Simulation summary

bare (111)-oriented copper surface, Br atom (bonded to 3 Cu of the surface) of reacted BBr3 (split into BBr2 (on Cu) and Br (on Cu)), surface coverage 1.14 nm⁻²
functional: RPBE ΔSCF on r2SCAN+rVV10 geometries
remark: its lab check passed, but had no case like this; other products may be lower
Br 3d5/2 XPS peak position on a Fermi-referenced binding-energy scale calibrated with one measured line: 68.78 eV

bare (0001)-oriented ruthenium surface, Br atom (bonded to Hf, and to 3 Ru of the surface; one of 2 alike) of intact adsorbed HfBr4, surface coverage 0.99 nm⁻²
functional: r2SCAN ΔSCF on r2SCAN+rVV10 geometries
remark: its lab check passed, but had no case like this
Br 3d5/2 XPS peak position on a Fermi-referenced binding-energy scale calibrated with one measured line: 69.70 eV